Calculated properties

HSE06 run on diamond (C), Ir_C, charge 0, spin 1/2, about C3v symmetry, nucleus: C with 4 C at 1.49 to 1.56 Å, 2.69 Å from the atom with the most spin, mean of 3 alike finished: A_iso(¹³C) = 14.5 MHz, dipolar ¹³C hyperfine coupling constant T (A∥ = a_iso + 2T) = 1.70 MHz, spin-up minus spin-down electron count in the atom's Voronoi cell = 0.021 electrons, s contribution to the site's PAW-sphere spin magnetisation = 0.002 electrons, net p-electron spin within the atom's projector augmented-wave sphere = 0.005 electrons
HSE06 run on 4H-SiC, C_Si–Cl_C complex, 4H polytype, charge 0, spin 1/2, on the hexagonal site of C and the quasi-cubic site of Si, about Cs symmetry, nucleus: C with 4 Si at 1.88 to 1.89 Å, 4.4 Å from the atom with the most spin finished: A_iso(¹³C) = 24.9 MHz, dipolar ¹³C hyperfine coupling constant T (A∥ = a_iso + 2T) = 1.40 MHz, spin-up minus spin-down electron count in the atom's Voronoi cell = 0.016 electrons, s contribution to the site's PAW-sphere spin magnetisation = 0.004 electrons, net p-electron spin within the atom's projector augmented-wave sphere = 0.008 electrons